Computed values

Q: What does a learned potential, Reuss's bound at 300 K, on a structure that the potential relaxed and DFT didn't give for LuVC₂ (space group P6₃/mmc)?
A: The bulk modulus in the Reuss approximation at 300 K computed with a machine-learned force field is 197.8 GPa.

Q: What does a learned potential, Reuss's bound at 300 K, on a structure that the potential relaxed and DFT didn't give for Sr2Pd3Ag (space group P63/mmc)?
A: The bulk modulus in the Reuss approximation at 300 K computed with a machine-learned force field is 76.5 GPa.

Task: estimate the a learned potential, Reuss's bound at 300 K, on a structure that the potential relaxed and DFT didn't result for GdCo₂B₆ (space group Immm).
Answer: bulk modulus in the Reuss approximation at 300 K computed with a machine-learned force field 219.3 GPa

Task: estimate the a learned potential, Reuss's bound at 300 K, on a structure that the potential relaxed and DFT didn't result for Zr₄NbZn₃ (space group Im3̄m).
Answer: bulk modulus in the Reuss approximation at 300 K computed with a machine-learned force field 108.8 GPa